DFT results

Crystal; Space group; Case; Method; Remark; Formation energy E_f [eV]
PdAu; R-3m; neutral Pd vacancy, 32-atom cell, Pd-rich; DFT-r2SCAN; doubtful; 1.21
shandite-type Ni3Sn2S2; R-3m; neutral S vacancy, 28-atom cell, from the pure elements; DFT-PBE; -; 1.97
TiTaAl6; Cmmm; neutral Al vacancy (site 2 of 3), 32-atom cell, from the pure elements; PET-OMAD-S (machine-learned potential); -; 2.29
TiTaRu2; Fm-3m, no. 225; neutral V_{Ru}, supercell size: 32 atoms, reference: pure elements; DFT-r2SCAN; doubtful: it includes the strain energy of another functional's geometry; 1.59
rock salt InP; Fm-3m, no. 225; neutral V_{In}, In-rich case, periodic cell with 32 atoms; DFT-PBEsol; doubtful; 2.02
TaNb5C2N4; P1, no. 1; neutral V_{Nb} (site 3 of 5), supercell size: 24 atoms, reference: pure elements; MACE-MPA-0 (machine-learned potential); -; 1.81
Ti5Ga4; P63/mcm; neutral Ti vacancy (11-fold site), 36-atom cell, Ga-rich; DFT-r2SCAN; -; 0.62
antifluorite Mg2Si; -; neutral Mg_{Si}, Si-rich case, periodic cell with 24 atoms; DFT-PBEsol; -; 2.57
TiTaWN3; P3m1, no. 156; neutral V_{N} (next to 3 Ta and 3 W), supercell size: 24 atoms, reference: pure elements; DFT-PBEsol; -; 3.96
AlGa2P3; I-4m2, no. 119; neutral V_{P} (next to 2 Al and 2 Ga), supercell size: 30 atoms, reference: pure elements; SevenNet-0 (machine-learned potential); -; 3.07
spinel ZnCo2S4; -; neutral V_{S}, supercell size: 28 atoms, reference: pure elements; revPBE; doubtful: it includes the strain energy of another functional's geometry; 1.91
HgZn3S4; P-4m2, no. 115; neutral Hg_{Zn} (site 1 of 2), biaxial ε_∥ = +1.2%, (001) plane in the ordered lattice's basis, cell size 32 atoms, μ_i at pure-element values; DFT-PBEsol; -; 1.34